Ge(100)-(2×1), with one H on each dimer atom, after adsorbing 0.8 HF per nm², 1.28 nm² cell / r²SCAN+rVV10 (remark: a rebuilt layer, which a real surface needn't reach; this method missed its lab check on level shifts) / vacuum-level shift ΔE_vac from the unmodified surface, with the slab-interior potential as reference: 0.29 eV